Calculated properties

* Mg₂BeCd₃Te₆ (space group P3m1, no. 156): r2SCAN meta-GGA (remark: doubtful) mean lattice thermal conductivity at 300 K 2.575 W/(m K), lattice thermal conductivity along the c axis at 300 K 2.125 W/(m K), mean lattice thermal conductivity at 300 K with a single isotope of each element 2.616 W/(m K)
* Ag2AlGaO4 (space group P-3m1), 1 + 1 superlattice: r2SCAN meta-GGA mean lattice thermal conductivity at 300 K 28.09 W/(m K), lattice thermal conductivity across the c axis at 300 K 29.41 W/(m K), lattice thermal conductivity along the c axis at 300 K 25.46 W/(m K), mean lattice thermal conductivity at 300 K with a single isotope of each element 28.55 W/(m K)
* MgZnO₂ (space group Pmmn, no. 59): PET-MAD-S 1.6 (machine-learned potential) mean lattice thermal conductivity at 300 K 12.09 W/(m K), mean lattice thermal conductivity at 300 K with a single isotope of each element 12.29 W/(m K)
* wurtzite MgTe (space group P63mc): r2SCAN meta-GGA mean lattice thermal conductivity at 300 K 16.09 W/(m K), lattice thermal conductivity across the c axis at 300 K 15.06 W/(m K), lattice thermal conductivity along the c axis at 300 K 18.16 W/(m K), mean lattice thermal conductivity at 300 K with a single isotope of each element 17.00 W/(m K)
* SrCu₂O₂ (space group I4₁/amd, no. 141): DFT (PBEsol) mean lattice thermal conductivity at 300 K 2.239 W/(m K), lattice thermal conductivity across the c axis at 300 K 2.137 W/(m K), lattice thermal conductivity along the c axis at 300 K 2.442 W/(m K), mean lattice thermal conductivity at 300 K with a single isotope of each element 2.246 W/(m K)
* Al₂AsSb (space group I4̄2d, no. 122), under biaxial strain of +2.4% in the (001) plane: PET-MAD-S 1.6 (machine-learned potential) mean lattice thermal conductivity at 300 K 30.36 W/(m K), lattice thermal conductivity across the c axis at 300 K 31.82 W/(m K), lattice thermal conductivity along the c axis at 300 K 27.45 W/(m K), mean lattice thermal conductivity at 300 K with a single isotope of each element 30.97 W/(m K)
* chalcopyrite CuInS₂, at 1.5 gigapascals: DFT (PBEsol) (remark: doubtful: differences from other cells or methods may come from unequal k-meshes, smearings or other settings) mean lattice thermal conductivity at 300 K 11.61 W/(m K), lattice thermal conductivity across the c axis at 300 K 11.27 W/(m K), lattice thermal conductivity along the c axis at 300 K 12.29 W/(m K), mean lattice thermal conductivity at 300 K with a single isotope of each element 11.69 W/(m K) [experimental value: CuInS2 (chalcopyrite, I-42d) at ambient pressure: thermal conductivity 3.7 W/(m K)]
* ScInAl2N4 (space group C2/m), +0.8% biaxial strain in the (100) plane: PET-OMat-S (machine-learned potential) mean lattice thermal conductivity at 300 K 8.394 W/(m K), mean lattice thermal conductivity at 300 K with a single isotope of each element 8.398 W/(m K)